Simulation summary

K2MgSiO4 (Pca21) by HSE => volume 14.7 Å³ per atom